Simulation summary

r2SCAN meta-GGA gives HfIn2Zr9 (Pmmm, orthorhombic) an E_form of -0.15 eV atom⁻¹.

r2SCAN meta-GGA predicts that P3S4Y8 (R-3m, rhombohedral) has an E_form of -2.00 eV atom⁻¹.

r2SCAN meta-GGA gives NiV3 (Pm-3n, cubic) an E_form of -0.17 eV atom⁻¹.

r2SCAN meta-GGA predicts that CuHf4Si4 (C2/m, monoclinic) has an E_form of -0.79 eV atom⁻¹.